First-principles data

transition-state theory on r²SCAN+rVV10 predicts that tetrakis(dimethylamido)molybdenum adsorbed on a full inhibitor layer of (dimethylamino)trimethylsilane (bound by SiMe3(NMe2) + H* → SiC3H9* + C2H7N; 2.8 per nm²) on amorphous SiO₂ surface with an OH density of 4.1 nm⁻² (cell footprint 1.45 nm², gas pressure set to 10 Pa) (remark: not checked against measurements; one patch of a glass that a learned potential made; the slab has a lower form; with estimated vibrations) has a log10(equilibrium coverage) of the molecularly adsorbed species at 250 °C, as a fraction of sites and with reactions neglected of -10.7.